Task: estimate the r2SCAN+rVV10 result for MoGeBi in Pm, no. 6.
Answer: magnetic moment per atom 0.00 Bohr magnetons per atom

Q: What does r²SCAN give for MgCa2S3 in Pnma, no. 62?
A: The V/N is 22.9 Å³/atom.

Q: What does r2SCAN+rVV10 give for SnMn4Te2 in I4/mmm, no. 139?
A: The maximum atomic magnetic moment μ_max is 4.20 μ_B, the magnetization is 0.00 T and the FM stabilisation energy against the most favourable competing order is -288 meV per magnetic atom.

Task: estimate the r²SCAN result for W2TaGe in P42/mmc, no. 131.
Answer: magnetic moment per atom 0.00 Bohr magnetons per atom

Q: What does r²SCAN give for YSrCsAs2 in Cmc21, no. 36 (non-spin-polarized)?
A: The crystallographic density Dx is 4.50 g/cm³ and the crystal binding energy relative to isolated atoms is 3.63 eV atom⁻¹.

Q: What does r2SCAN+U give for CeReCl7 in P42/mmc?
A: The crystallographic density Dx is 3.09 g/cm³, the energy relative to competing phases is 208 meV/atom and the density of states at the Fermi level is 0.49 per eV per atom.

Q: What does r²SCAN give for Be2WC2 in P63/mmc, no. 194?
A: The formation energy per atom is -0.23 eV atom⁻¹.

Task: estimate the r²SCAN result for Rh2Ta in Pnma, no. 62.
Answer: formation energy per atom -0.62 eV atom⁻¹

Task: estimate the r²SCAN result for Pt4Si in Ccce, no. 68.
Answer: calculated E_gap 0.00 eV

Q: What does r²SCAN give for TcMo2B2 in P4/mbm, no. 127?
A: The shear elastic modulus is 170.4 GPa and the elastic modulus (E) is 436 GPa.

Task: estimate the r2SCAN+DMFT at 600 K with a fixed double counting result for MnAl2Si in P63/mmc.
Answer: magnetic-ion character at the poorer band edge in DMFT, set to 0 if gapless or if a wide band determines the gap 0.00 %

Task: estimate the r²SCAN result for Al2BaGe in P4mm, no. 99.
Answer: V/N 26.5 Å³/atom